Formula & Symmetry & System & Functional & Calculated bandgap [eV] \\
\hline
InAl$_3$BAs$_5$ & R3m, rhombohedral & under +2.25% shear between [11$\bar{2}$0] and [1$\bar{1}$00] & DFT-PBEsol & 0.00 \\
AlGa$_4$NP$_4$ & R3m, rhombohedral & in the AlGa$_4$NAs$_4$ lattice & HISS+SOC & 1.03 \\
CaAuP & P$\bar{6}$m2, hexagonal & - & DFT-HSE06 & 0.00 \\
Fe3CoPtNi7 & Pmmm & +1% biaxial strain in the (001) plane, other dimensions held & HSE12s & 0.00 \\